Compound	Symmetry	System	Theory	Remark	Result
magnesium yttrium sulfide MgY2S3	No. 139	(110)-oriented surface, 10.7 Å film	DFT (r2SCAN)	-	⟨dNN⟩ 2.601 Å; slab thickness between the outermost nuclei 8.540 Å; closest atom–atom distance 2.496 Å
zirconium titanium vanadium nitride Zr3TiVN5	No. 44	(010)-oriented surface, 4.4 Å film	DFT (r2SCAN)	not the ground state	⟨dNN⟩ 2.125 Å; slab thickness between the outermost nuclei 2.735 Å; closest atom–atom distance 2.108 Å
intermetallic Mg2YAg	-	(110) surface slab, about 7 Å thick, with Cd for the outermost Mg	DFT (PBEsol)	-	⟨dNN⟩ 2.913 Å; thickness between the outermost atoms 5.512 Å; nearest-neighbour separation between a substitutional atom and the host film 2.967 Å
(110)-oriented intermetallic SrCaPtAu surface	No. 216	5.1 Å film	DFT (r2SCAN)	-	⟨dNN⟩ 2.912 Å; slab thickness between the outermost nuclei 3.278 Å; closest atom–atom distance 2.852 Å
strontium gallium aluminum selenide SrGaAlSe4	No. 125	(101)-oriented surface, 4.8 Å film	hybrid DFT (HSE06)	-	⟨dNN⟩ 2.486 Å; slab thickness between the outermost nuclei 3.242 Å; closest atom–atom distance 2.358 Å
intermetallic Sr2MgAu	-	(110) surface slab, about 8 Å thick (on the ordered crystal's own axes), with Pt for the outermost Au	DFT (PBEsol)	-	⟨dNN⟩ 3.188 Å; thickness between the outermost atoms 5.459 Å; nearest-neighbour separation between a substitutional atom and the host film 2.966 Å
tantalum niobium tungsten carbide Ta2NbWC4	No. 160	(11-20)-oriented surface, 7.8 Å film	DFT (r2SCAN)	-	⟨dNN⟩ 2.105 Å; slab thickness between the outermost nuclei 6.514 Å; closest atom–atom distance 1.998 Å
(010)-oriented SrSbS2I surface	No. 11	7.9 Å film	DFT (PBEsol)	-	⟨dNN⟩ 2.661 Å; slab thickness between the outermost nuclei 5.542 Å; closest atom–atom distance 2.391 Å
CuGePSe	R3m	(11-20) surface, 5.8 Å film	DFT (r2SCAN)	-	⟨dNN⟩ 2.287 Å; slab thickness between the outermost nuclei 4.393 Å; closest atom–atom distance 2.225 Å
V4Rh5	I4/mmm	(100) surface, 8.0 Å film	DFT (r2SCAN)	-	⟨dNN⟩ 2.466 Å; slab thickness between the outermost nuclei 6.617 Å; closest atom–atom distance 2.314 Å
(010)-oriented intermetallic NiAgIn2 surface	No. 44	10.8 Å film	DFT (r2SCAN)	-	⟨dNN⟩ 2.638 Å; slab thickness between the outermost nuclei 9.015 Å; closest atom–atom distance 2.565 Å
RuIr3Co	-	(001) film, about 10 Å thick (on the ordered crystal's own axes), with Cu for the outermost Ir	DFT (PBEsol)	-	⟨dNN⟩ 2.561 Å; thickness between the outermost atoms 8.065 Å; nearest-neighbour separation between a substitutional atom and the host film 2.599 Å
(001)-oriented intermetallic TiIrZn2 surface	No. 11	10.0 Å film	DFT (r2SCAN)	-	⟨dNN⟩ 2.572 Å; slab thickness between the outermost nuclei 8.872 Å; closest atom–atom distance 2.512 Å
(010)-oriented Pb4O2SBr2 surface	No. 12	8.1 Å film	hybrid DFT (HSE06)	-	⟨dNN⟩ 2.431 Å; slab thickness between the outermost nuclei 6.319 Å; closest atom–atom distance 2.135 Å
(101)-oriented intermetallic Ir8Pt surface	No. 139	13.9 Å film	DFT (r2SCAN)	-	⟨dNN⟩ 2.628 Å; slab thickness between the outermost nuclei 12.38 Å; closest atom–atom distance 2.561 Å
Sr4Sb2N	-	(100) surface slab, about 10 Å thick (on the ordered crystal's own axes), with Bi for the outermost Sb	DFT (PBEsol)	-	⟨dNN⟩ 2.797 Å; thickness between the outermost atoms 7.989 Å; nearest-neighbour separation between a substitutional atom and the host film 3.359 Å
BaIrO3	P63mc	(10-10) surface, 19.8 Å film	DFT (r2SCAN)	-	⟨dNN⟩ 2.177 Å; slab thickness between the outermost nuclei 18.12 Å; closest atom–atom distance 2.000 Å
(11-20)-oriented MgCdSeTe surface	No. 160	11.0 Å film	hybrid DFT (HSE06)	-	⟨dNN⟩ 2.630 Å; slab thickness between the outermost nuclei 9.662 Å; closest atom–atom distance 2.520 Å
MgLaIr2Ge2	P-3m1	(10-10) surface, 15.0 Å film	DFT (PBEsol)	-	⟨dNN⟩ 2.594 Å; slab thickness between the outermost nuclei 13.77 Å; closest atom–atom distance 2.327 Å
(110)-oriented intermetallic TaAu surface	No. 123	12.2 Å film	DFT (r2SCAN)	-	⟨dNN⟩ 2.833 Å; slab thickness between the outermost nuclei 10.12 Å; closest atom–atom distance 2.773 Å
intermetallic V2MoAu	-	(100) surface slab, about 9 Å thick (on the ordered crystal's own axes), with Pt for the outermost Au	DFT (PBEsol)	-	⟨dNN⟩ 2.549 Å; thickness between the outermost atoms 7.796 Å; nearest-neighbour separation between a substitutional atom and the host film 2.507 Å
Sc4AsSe4	I4/m	(110) surface, 12.0 Å film	DFT (r2SCAN)	-	⟨dNN⟩ 2.615 Å; slab thickness between the outermost nuclei 11.72 Å; closest atom–atom distance 2.544 Å
(100)-oriented Sc4SiSe3 surface	No. 139	10.8 Å film	DFT (r2SCAN)	-	⟨dNN⟩ 2.644 Å; slab thickness between the outermost nuclei 8.492 Å; closest atom–atom distance 2.545 Å
(100)-oriented BaSrCa2Sb2O surface	No. 107	7.2 Å film	DFT (r2SCAN)	-	⟨dNN⟩ 2.768 Å; slab thickness between the outermost nuclei 4.902 Å; closest atom–atom distance 2.305 Å
(100)-oriented NpOSe surface	No. 129	5.7 Å film	DFT (PBEsol)	-	⟨dNN⟩ 2.407 Å; slab thickness between the outermost nuclei 4.906 Å; closest atom–atom distance 2.101 Å
MoCo2Al	Fm-3m	(110) surface, 8.2 Å film	DFT (r2SCAN)	-	⟨dNN⟩ 2.454 Å; slab thickness between the outermost nuclei 6.406 Å; closest atom–atom distance 2.407 Å
(11-20)-oriented intermetallic Sr2RhGa surface	No. 160	4.3 Å film	DFT (r2SCAN)	-	⟨dNN⟩ 2.669 Å; slab thickness between the outermost nuclei 3.000 Å; closest atom–atom distance 2.388 Å
(010)-oriented ordered ZnSe0.2Te0.8 surface	No. 8	4.2 Å film	DFT (r2SCAN)	-	⟨dNN⟩ 2.496 Å; slab thickness between the outermost nuclei 2.788 Å; closest atom–atom distance 2.374 Å
V2WCr3	Cmmm	(100) surface, 8.3 Å film	DFT (r2SCAN)	-	⟨dNN⟩ 2.487 Å; slab thickness between the outermost nuclei 6.219 Å; closest atom–atom distance 2.474 Å
(110)-oriented ruthenia surface	No. 12	9.0 Å film	DFT (r2SCAN)	-	⟨dNN⟩ 1.886 Å; slab thickness between the outermost nuclei 8.588 Å; closest atom–atom distance 1.812 Å
beryllium mercury zinc sulfide BeHgZn2S4	No. 160	(11-20)-oriented surface, 5.6 Å film	hybrid DFT (HSE06)	-	⟨dNN⟩ 2.223 Å; slab thickness between the outermost nuclei 4.546 Å; closest atom–atom distance 2.015 Å
(10-10)-oriented intermetallic Ni3Ga2Al surface	No. 164	10.5 Å film	DFT (r2SCAN)	-	⟨dNN⟩ 2.416 Å; slab thickness between the outermost nuclei 9.445 Å; closest atom–atom distance 2.314 Å